Simulation summary

According to LDA, Zr2SO3I4 (P1, triclinic) (remark: doubtful) has a hole conductivity effective mass (directional harmonic mean) of 1.100 m_0.
According to GGA-PBEsol, ZnCaGe2N4 (I-4, tetragonal) has a hole conductivity effective mass (directional harmonic mean) of 1.718 m_0, an isotropic shear modulus μ (Hill approximation) of 55.11 GPa, an E_VRH of 145.9 GPa, an elastic constant C11 of 256.8 GPa, an elastic constant C12 of 101.4 GPa and an elastic constant C13 of 128.6 GPa.
According to GGA-PBEsol, Al2Ga3AsNP3 (C2221, orthorhombic) (remark: doubtful) has a hole conductivity effective mass (directional harmonic mean) of 0.357 m_0.
According to PBEsol+D3, AgCu3Ca4Te4F4 (I-42m, tetragonal) (remark: doubtful) has a hole conductivity effective mass (directional harmonic mean) of 0.459 m_0.
According to HSE06+D3(BJ), Hf2ZrSeS5 (Cm, monoclinic) has a hole conductivity effective mass (directional harmonic mean) of 0.734 m_0.
According to r²SCAN, Tl2SeBr6 (I4/m, tetragonal) (remark: doubtful) has a hole conductivity effective mass (directional harmonic mean) of 1.532 m_0.
At the HSE level, Sn2SeSO10 (C2, monoclinic) (remark: doubtful) shows a hole conductivity effective mass (directional harmonic mean) of 4.946 m_0.
According to r²SCAN+rVV10, ordered PbSnTe0.5Se1.5 (Cm, monoclinic) has a hole conductivity effective mass (directional harmonic mean) of 0.274 m_0.
According to r²SCAN+D3(BJ), ordered BaTe0.25Se0.75S (Cm, monoclinic) has a hole conductivity effective mass (directional harmonic mean) of 0.631 m_0 and a mixing energy relative to BaSeS and BaTeS in the Cmcm structure of 2.389 meV/atom.
At the SCAN+rVV10 level, ordered Al0.8In0.2P0.4Sb0.6 (Imm2, orthorhombic) shows a hole conductivity effective mass (directional harmonic mean) of 0.222 m_0.
At the GGA-PBEsol level, TiBaS4 (C2/c, monoclinic) (remark: doubtful) shows a hole conductivity effective mass (directional harmonic mean) of 1.059 m_0.
According to HSE, Tl3Fr2I5 (C2/m, monoclinic) (remark: doubtful) has a hole conductivity effective mass (directional harmonic mean) of 1.613 m_0.
According to LDA, Sn7MgO8 (Amm2, orthorhombic) has a hole conductivity effective mass (directional harmonic mean) of 2.215 m_0.
At the rVV10 level, ordered ZnTe0.75Se0.25 (R-3m, rhombohedral) shows a hole conductivity effective mass (directional harmonic mean) of 0.424 m_0, an isotropic shear modulus μ (Hill approximation) of 14.01 GPa, an E_VRH of 35.75 GPa, an elastic constant C11 of 74.94 GPa, an elastic constant C12 of 24.92 GPa and an elastic constant C13 of 10.42 GPa.
According to GGA-PBEsol, Al2Mg3SiO8 (Cm, monoclinic) has a hole conductivity effective mass (directional harmonic mean) of 3.691 m_0.
According to LDA, SnHf2S4Se2 (Cm, monoclinic) (remark: doubtful) has a hole conductivity effective mass (directional harmonic mean) of 0.479 m_0.
According to HSE12s, BaLi2SiSTe3 (Cm, monoclinic) has a hole conductivity effective mass (directional harmonic mean) of 0.559 m_0.
At the LDA level, Pt2SnSe6 (P-31m, trigonal) shows a hole conductivity effective mass (directional harmonic mean) of 0.469 m_0.
At the r²SCAN+rVV10 level, Mg4SnSe5 (Imm2) (remark: doubtful) shows a hole conductivity effective mass (directional harmonic mean) of 2.431 m_0.
According to HSE, ordered Ca2Pb3As3O12Br0.5Cl0.5 (P-3, trigonal) (remark: doubtful) has a hole conductivity effective mass (directional harmonic mean) of 1.838 m_0.
According to N12, BaSr4Nb4O15 (P3m1) (remark: doubtful) has a hole conductivity effective mass (directional harmonic mean) of 1.687 m_0.
At the rVV10 level, a sheet of In2Te3 (P1) (1 layer) shows a hole conductivity effective mass (directional harmonic mean) of 0.334 m_0.
At the GGA-PBEsol level, ordered Sn0.25Si0.75O2 (P3m1, trigonal) shows a hole conductivity effective mass (directional harmonic mean) of 2.146 m_0.
According to GGA-PBEsol, GaAuAg2F6 (C2/m, monoclinic) (remark: doubtful) has a hole conductivity effective mass (directional harmonic mean) of 2.183 m_0.